Calculated properties

With r²SCAN, we obtain for NbFe2C2 (space group P-3m1, #164) a shear elastic modulus of 114 GPa and a Young's modulus of elasticity of 293 GPa.

With r²SCAN, we obtain for CaZr5C3 (space group P2/c, #13) (remark: the magnetic order is undecided) a maximum local moment m_max of 0.06 μB, a volume magnetization μ_0M of 0.01 T, a magnitude of the spin polarisation of the Fermi-level density of states of 4 % and an energy gain of the FM state over the most stable alternative spin configuration of 4 meV per magnetic atom.